Simulation summary

Q: What does HSE06-D3//r2SCAN+rVV10 give for SF6 on α-quartz SiO2(0001) with 9.7 geminal silanols per nm² (0.70 intact molecules per nm²) (remark: the same calculation in r2SCAN+rVV10 missed its lab check)?
A: The adsorption energy (negative if bound) is -0.21 eV.

Task: estimate the RPA+rSE@PBEsol//r2SCAN+rVV10 result for SiMe3(OMe) adsorbed on bare α-Al2O3(0001) (0.73 intact molecules per nm²) (remark: not checked against measurements; at best metastable, as a reacted form is lower in r2SCAN+rVV10).
Answer: adsorption energy (negative if bound) -1.92 eV

Q: What does rev-vdW-DF2//r2SCAN+rVV10 give for TiCl4 adsorbed on fluorinated monoclinic HfO2(-111), with 18.3 F per nm² (coverage 0.76 per nm², intact) (remark: not checked against measurements; partly dissociated, with a bond stretched by over 18%; the surface is metastable, as it has a lower form; a bond of the surface opens)?
A: The adsorption energy (negative if bound) is -0.67 eV.

Task: estimate the RPBE-D3//r2SCAN+rVV10 result for SiH2I2 on a Si(100)-(2×1) slab whose dimer atoms each carry one H (0.85 intact molecules per nm²) (remark: not checked against measurements).
Answer: adsorption energy (negative if bound) -0.38 eV

Task: estimate the RPBE//rev-vdW-DF2 result for CHCCCH adsorbed on the Mo (321) facet (remark: the same calculation in rev-vdW-DF2 missed its lab check).
Answer: adsorption energy (negative if bound) -4.49 eV and formation energy (against CH4(g) and H2(g)) 4.53 eV

Task: estimate the ωB97M-V//r2SCAN+rVV10 result for COS adsorbed on hydroxylated anatase TiO2(001), with 4.7 terminal OH per nm² (coverage 0.78 per nm², intact) (remark: not checked against measurements; the real surface's reconstruction is left out).
Answer: adsorption energy (negative if bound) -0.44 eV

Task: estimate the r2SCAN+rVV10//rev-vdW-DF2 result for Ru(cymene)(chd) adsorbed on Ru(0001) precovered with 0.6 cymene per nm² (1.59 nm² cell, chd: 1,3-cyclohexadiene, cymene: p-cymene) (remark: the same calculation in rev-vdW-DF2 missed its lab check on clean surfaces).
Answer: adsorption energy (negative if bound) -1.94 eV and change in adsorption energy from the clean surface (positive if weaker) 0.40 eV

Task: estimate the optB88-vdW//rev-vdW-DF2 result for CH3CH2CH3/RhAl(110) with mixed Al/Rh termination (remark: the same calculation in rev-vdW-DF2 missed its lab check).
Answer: adsorption energy (negative if bound) -0.43 eV and formation energy (against CH4(g) and H2(g)) 0.90 eV